DFT results

- NiPtF6 [R-3]: r2SCAN+U shifted to the HSE06 gap index of refraction at 589 nm for light polarized perpendicular to the c-axis 1.78, n (E ∥ c, λ = 589 nm) 1.80
- thortveitite-type In2Ge2O7 [C2/m]: r2SCAN shifted to the HSE06 gap refractive index at 5° from [001] at a wavelength of 589 nm 1.83, real part of the refractive index for E ∥ b at 589 nm 1.84, 589 nm index of refraction with vibration direction approximately normal to (100) 1.88
- orthorhombic AgAuBa4O6 [Cmcm]: r2SCAN shifted to the HSE06 gap refractive index along the a axis at 589 nm 2.33, real part of the refractive index for E ∥ b at 589 nm 2.36, n (E ∥ c, λ = 589 nm) 2.28
- orthorhombic La3PS6 [Cmc21]: r2SCAN+rVV10 shifted to the HSE06 gap refractive index along the a axis at 589 nm 2.63, real part of the refractive index for E ∥ b at 589 nm 2.63, n (E ∥ c, λ = 589 nm) 2.59
- monoclinic Ag2AtF·H2O [P21]: r2SCAN+rVV10 shifted to the HSE06 gap refractive index at 589 nm normal to the ab plane 2.19, real part of the refractive index for E ∥ b at 589 nm 2.61, refractive index along the a axis at 589 nm 2.84
- orthorhombic HLiNNa [Pnma]: r2SCAN shifted to the HSE06 gap refractive index along the a axis at 589 nm 2.13, real part of the refractive index for E ∥ b at 589 nm 2.10, n (E ∥ c, λ = 589 nm) 1.78
- BaSrCo2O6 [P-6m2]: r2SCAN+U shifted to the HSE06 gap index of refraction at 589 nm for light polarized perpendicular to the c-axis 2.38, n (E ∥ c, λ = 589 nm) 2.77
- CH8AsN3O4 [P21/c]: r2SCAN+rVV10 shifted to the HSE06 gap real part of the refractive index for E ∥ b at 589 nm 1.57, refractive index n at 9° from [100] (λ = 589 nm) 1.64, n (λ = 589 nm, E nearly ⊥ ab) 1.66
- Sr2Pb2DyCu3O8 [P4/mmm]: r2SCAN shifted to the HSE06 gap index of refraction at 589 nm for light polarized perpendicular to the c-axis 2.81, n (E ∥ c, λ = 589 nm) 2.50
- triclinic C11H18CdO10 [P-1]: r2SCAN+rVV10 shifted to the HSE06 gap refractive index n at 32° from [100] (λ = 589 nm) 1.52, refractive index at 36° from [001] at a wavelength of 589 nm 1.75, n(589 nm, E nearly ⊥ ac) 1.77
- triclinic C20H34N4O4S2 [P-1]: r2SCAN+rVV10 shifted to the HSE06 gap refractive index at 589 nm in a direction 35° from the b axis 1.55, refractive index at 46° from [001] at a wavelength of 589 nm 1.77, refractive index n at 37° from [100] (λ = 589 nm) 1.81
- monoclinic GeO8SrV2 [C2/c]: r2SCAN shifted to the HSE06 gap refractive index at 8° from [001] at a wavelength of 589 nm 1.97, real part of the refractive index for E ∥ b at 589 nm 1.98, 589 nm index of refraction with vibration direction approximately normal to (100) 2.04
- RuSbO4 [P2/c]: r2SCAN shifted to the HSE06 gap refractive index at 589 nm in a direction 29° from the b axis 2.60, refractive index n at 32° from [100] (λ = 589 nm) 2.90, refractive index at 13° from [001] at a wavelength of 589 nm 3.32
- monoclinic terbium calcium oxyborate [Cm]: r2SCAN shifted to the HSE06 gap refractive index at 19° from [001] at a wavelength of 589 nm 1.71, real part of the refractive index for E ∥ b at 589 nm 1.73, refractive index n at 30° from [100] (λ = 589 nm) 1.74
- monoclinic Br2NpSe2 [C2/m]: r2SCAN+rVV10 shifted to the HSE06 gap refractive index at 589 nm in a direction 13° from the b axis 2.15, refractive index at 47° from [001] at a wavelength of 589 nm 2.19, refractive index n at 28° from [100] (λ = 589 nm) 2.68
- monoclinic Ag3Br7Ce [Cm]: r2SCAN+rVV10 shifted to the HSE06 gap real part of the refractive index for E ∥ b at 589 nm 1.95, refractive index at 589 nm normal to the ab plane 2.09, refractive index along the a axis at 589 nm 2.26
- triclinic LiO16Rb3Ti7 [P1]: r2SCAN shifted to the HSE06 gap refractive index at 589 nm normal to the ab plane 1.96, refractive index n at 57° from [100] (λ = 589 nm) 2.04, refractive index at 589 nm in a direction 32° from the b axis 2.16
- trigonal BiCaO6Ru [P-31c]: r2SCAN shifted to the HSE06 gap index of refraction at 589 nm for light polarized perpendicular to the c-axis 3.23, n (E ∥ c, λ = 589 nm) 2.38
- trigonal CeKMo2O8 [P-3m1]: r2SCAN+U shifted to the HSE06 gap index of refraction at 589 nm for light polarized perpendicular to the c-axis 1.78, n (E ∥ c, λ = 589 nm) 1.83
- monoclinic K3Mn2PaSe6 [C2/m]: r2SCAN+rVV10 shifted to the HSE06 gap refractive index at 589 nm normal to the ab plane 2.34, real part of the refractive index for E ∥ b at 589 nm 2.71, refractive index along the a axis at 589 nm 2.71
- monoclinic GeLi2Se4U [P2/m]: r2SCAN shifted to the HSE06 gap 589 nm index of refraction with vibration direction approximately normal to (100) 2.78, refractive index at 4° from [001] at a wavelength of 589 nm 3.28, real part of the refractive index for E ∥ b at 589 nm 3.75
- monoclinic CeCs2La2O6 [C2/m]: r2SCAN shifted to the HSE06 gap refractive index at 589 nm normal to the ab plane 1.78, refractive index along the a axis at 589 nm 1.91, real part of the refractive index for E ∥ b at 589 nm 1.91
- Cs2KLiTe2 [Ibam]: r2SCAN+rVV10 shifted to the HSE06 gap refractive index along the a axis at 589 nm 2.19, real part of the refractive index for E ∥ b at 589 nm 2.19, n (E ∥ c, λ = 589 nm) 2.17
- tetragonal AlMg14NiO16 [P4/mmm]: r2SCAN+U shifted to the HSE06 gap index of refraction at 589 nm for light polarized perpendicular to the c-axis 1.76, n (E ∥ c, λ = 589 nm) 1.75